DFT results

[PET-MAD-S 1.6 (machine-learned potential)] (11-20) Sc2In2S surface in R-3m, film thickness 7.0 Å: E_surf = 0.9 J/m^2
[r²SCAN+rVV10] PbCdSe2 in R3m, P substituting for Se (3-fold site), 1 in 14: total magnetic moment per cell = 1 μ_B, largest single-site spin moment (m_max) = 0.415 μ_B
[LDA] In4GaAs4Sb in Cm, neutral As vacancy (site 1 of 4), 30-atom cell, from the pure elements (remark: doubtful: it includes the strain energy of another functional's geometry): E_f = 2.7 eV
[PBEsol] LaAg2Zn2 in I4/mmm: bulk modulus B = 79 GPa
[RS-DDH] barium molybdate(VI) (BaMoO4) in I41/amd, P_O, 1 in every 32 substituted: calculated widest DOS gap near the Fermi level EF = 2.897 eV, calculated E_LUMO − E_HOMO = 2.897 eV, total magnetic moment per cell = 1 μ_B, largest single-site spin moment (m_max) = 0.422 μ_B [observed: undoped BaMoO4 (scheelite, I41/a): optical gap 4.47 eV (powder, ball-milled 30 min at 850 rpm, crystallite size 27 nm, UV-Vis absorption)]
[HSE06] Ti2Cr2CuTe8 in Imm2: calculated electronic band gap = 0.0 eV
[HSE06] (11-20) KAuCl2 surface in P63/mmc, film thickness 9.9 Å: calculated electronic band gap = 4.8 eV
[r²SCAN+SOC] CdHg6Te7 in Cm, neutral V_Hg (site 6 of 6), 42-atom cell, μi = μi(pure element) (remark: doubtful: it includes the strain energy of another functional's geometry): E_f = 1.5 eV
[sX-LDA] ordered Ga0.6Al0.4P0.8Sb0.2 in Imm2: calculated electronic band gap = 1.1 eV
[MACE-MPA-0+D3(BJ) (machine-learned potential)] Al11InP2Sb10 in Amm2: longitudinal sound velocity vl (polycrystalline) = 4.834 km s⁻¹, polycrystalline transverse sound velocity = 2.510 km s⁻¹, elastic-constant Debye temperature TD = 276.6 K
[r2SCAN] ordered Ba0.5Sr0.5Al2S2Se2 in C222: hole effective mass (harmonic mean over directions) = 0.846 m_e, Voigt–Reuss–Hill shear modulus = 20.94 GPa, modulus of elasticity (Hill average) = 52.44 GPa, BaAl2S2Se2–SrAl2S2Se2 mixing energy (Cccm endmembers as reference) = 2.425 meV/atom, ν (Hill average) = 0.252, longitudinal sound velocity vl (polycrystalline) = 4.265 km s⁻¹
[r2SCAN] (10-11) La2PtAl6Si4 surface in R-3m, film thickness 7.2 Å: average nearest-neighbour interatomic distance = 2.536 Å, distance between the top and bottom atomic planes of the slab = 6.370 Å, minimum distance between any two atoms = 2.408 Å
[r2SCAN] Mn8N in Fm-3m, C substituting for N, 1 in 4 (remark: doubtful: the cells may be in different spin or electronic states, so their differences needn't come from the stated change): density of states within about 0.4 eV of the Fermi energy = 0.712 states/eV per atom, electron spin polarization in an energy window around EF = -28.26 %, total magnetic moment per cell = 5.112 μ_B, largest single-site spin moment (m_max) = 4.074 μ_B
[vdW-DF2] BaPt2CuGa4 in R-3m, neutral O interstitial, 32-atom cell: density of states within about 0.4 eV of the Fermi energy = 0.391 states/eV per atom
[PET-MAD-S 1.6+D3(BJ) (machine-learned potential)] ordered MoS1.5Se0.5 in Pmc21, neutral V_S (site 2 of 3), 24-atom cell, μi = μi(pure element): E_f = 3.1 eV
[r2SCAN] YSeO3F in P21/m, As substituting for O (3-fold site), 8.33% As: total magnetic moment per cell = 1 μ_B, largest single-site spin moment (m_max) = 0.428 μ_B